DFT results

When the ALD surface step Mo(CH2CHCH2)4* + H* → Mo(CH2CHCH2)3* + CH3CHCH2* on Mo(110) with 11.4 nm⁻² of preadsorbed H (1.75 nm² cell) is calculated with optB88-vdW//rev-vdW-DF2 (remark: the same calculation in rev-vdW-DF2 missed its lab check on clean surfaces' barriers; the barrier may be too high, as the path starts above the reactants' lowest state; an earlier saddle may be higher; the clean surface's cell may differ in width; the clean surface's value is doubtful), the ΔΔE_TS (covered − clean, each vs. gas phase) is 1.44 eV.